First-principles data

Within DFT-r2SCAN, NaSbBr2F4 in P42/m is found to have an electrons per atom (filled shells, F 2p) of 5.6 and a band centre from the valence band top (filled shells, F 2p) of -3.54 eV.

Within r2SCAN+rVV10, BaLaS<sub>2</sub>F in P4/nmm, No. 129 is found to have a bulk over shear modulus of 3.26, a longitudinal sound speed of 4.14 km/s, a transverse sound speed of 1.93 km/s, a mean sound speed of 2.18 km/s, a Debye temperature of 219 K and a minimum lattice thermal conductivity of 0.51 W/(m K).

Y<sub>2</sub>W<sub>4</sub>Al<sub>3</sub>C<sub>3</sub> i-MAX phase was studied in DFT-r2SCAN, where its mean Bader charge (Y) equals 1.61 e, its mean Bader charge (W) equals 0.33 e, its mean Bader charge (Al) equals 0.17 e and its mean Bader charge (C) equals -1.68 e.

Within DFT-r2SCAN, ZrTi<sub>2</sub>Ta in P4/mmm, No. 123 (remark: With all its spins parallel, the crystal lies 79 meV per spin above this order in r2SCAN, which is far less than in the model. So its spins don't follow the model, and none of these values can be relied on) is found to have a mean spins with what they induce (Ti) of 1.89 μB.

Fe<sub>2</sub>RhCu in Cmmm, No. 65 was studied in DFT-r2SCAN, where its formation energy equals -0.02 eV/atom.

Within DFT-r2SCAN, WMoMn<sub>4</sub> in F-43m, No. 216 is found to have a bulk modulus of 131 GPa.

Within DFT-r2SCAN, SrPtGeSi in Cmcm, No. 63 is found to have an elastic constant (C11) of 143 GPa, an elastic constant (C12) of 53.9 GPa, an elastic constant (C13) of 52.2 GPa, an elastic constant (C22) of 154 GPa, an elastic constant (C23) of 80.8 GPa and an elastic constant (C33) of 145 GPa.

Ba<sub>3</sub>Sn<sub>2</sub>Bi<sub>2</sub> in C2/m, No. 12 was studied in r2SCAN+rVV10, where its mean interband ε2 from 800 to 2500 nm equals 22.

La<sub>2</sub>TiVO<sub>6</sub> in P2<sub>1</sub>/c, No. 14 was studied in r2SCAN+U, where its electrons per atom (filled shells, V 3d) equals 3.4, its band centre from the valence band top (filled shells, V 3d) equals -1.48 eV, its electrons per atom (filled shells, O 2p) equals 4.9 and its band centre from the valence band top (filled shells, O 2p) equals -4.82 eV.

Within r2SCAN+rVV10, NpHCl<sub>6</sub> in P-1, No. 2 is found to have an electron effective mass of 22.00 m_e.

Sc<sub>4</sub>AsP<sub>2</sub>S in P2/m, No. 10 was studied in DFT-r2SCAN, where its states at the Fermi level equals 0.23 per eV per atom.

Within DFT-r2SCAN, Ti<sub>2</sub>Ge in P6<sub>3</sub>/mmc, No. 194 is found to have a colour CIELAB (L*) of 77, a colour CIELAB (a*) of -3, a colour CIELAB (b*) of 3 and a colour CIELAB (C*) of 4.

Within DFT-r2SCAN, Cu2AgAu in P4/mmm is found to have a volume of 14.4 Å³/atom.

Within DFT-r2SCAN, Hf<sub>2</sub>NbGe<sub>6</sub> in C222, No. 21 (remark: metallic, and in good metals electrons carry most of the heat) is found to have a bulk over shear modulus of 1.30, a longitudinal sound speed of 5.36 km/s, a transverse sound speed of 3.30 km/s, a mean sound speed of 3.64 km/s, a Debye temperature of 421 K and a minimum lattice thermal conductivity of 1.0 W/(m K).

Ba2Pt6BAs in R-3m was studied in DFT-r2SCAN, where its resistivity times mean free path along worst axis equals 57.6 ×10⁻¹⁶ Ω m².

Ba<sub>3</sub>Ag<sub>2</sub>Ga<sub>9</sub> in Immm, No. 71 was studied in DFT-r2SCAN, where its absorption of a small sphere in water (400 to 700 nm) equals 13 μm²/μm³ and its absorption of a small sphere in water (700 to 1350 nm) equals 4.6 μm²/μm³.